DFT results

MS0 predicts that the (11-20) surface plane of hexagonal Be2Hf (#191) (11.3 Å film) has an electronic DOS in a window of about ±0.2 eV centered on the Fermi energy of 0.862 states/eV per atom.

Stillinger-Weber (force field) gives the (110) surface plane of tetragonal HgZnTe2 (#122) (13.4 Å film) a surface energy σ of 0.6 J/m^2.